Computed values

a-InGaZnO4 obtained at a quenching rate of 3 K ps⁻¹, O atom (bonded to 2 In and 2 Zn at 1.97 to 2.22 Å), defect-free, quenched sample 1 / HSE06 on r²SCAN geometries (remark: such values missed their lab check; a learned potential made the glass) / ¹⁷O C_Q 4.07 MHz
isolated neutral S–W atom pair, lowest electronic state found, classical scattering by the repulsive part of the potential, W striking S at rest, by laboratory energy / scalar-relativistic r²SCAN (remark: not checked against measurements) / Sn at 673 eV 687 eV Å² / Sn at 2020 eV 1280 eV Å² / Sn at 6734 eV 2270 eV Å² / Sn at 20203 eV 3490 eV Å²